* LuCuIn [P-62m, No. 189], (10-10)-oriented surface, In termination above Cu: r²SCAN E_vac − EF 4.39 eV
* AgCuCdSiSe4 [I-4], Si vacancy, in the growth that favours it most: r²SCAN with HSE06 band edges (remark: further charges may be stable) charge-state +2 formation energy (EF at the VB maximum) 2.34 eV, charge-state +1 formation energy (EF at the VB maximum) 2.80 eV, charge-state 0 formation energy (EF at the VB maximum) 3.27 eV, charge-state -1 formation energy (EF at the VB maximum) 3.66 eV, charge-state -2 formation energy (EF at the VB maximum) 4.74 eV, charge-state -3 formation energy (EF at the VB maximum) 6.26 eV
* elemental antimony [Pm-3m, No. 221], (210)-oriented surface, Sb termination above Sb: r²SCAN+rVV10 surface energy 0.52 J/m2
* ferroelectric lithium metatantalate, As(i) defect: r²SCAN with HSE06 band edges ZPL (h⁺ capture at q = +4) 2.92 eV, Franck–Condon shift for hole capture at charge +4 1.37 eV, PL band maximum ħω_max for radiative capture of a VBM hole in charge state +4 1.55 eV, FWHM at 300 K of the luminescence from hole capture by a centre of charge +4 0.80 eV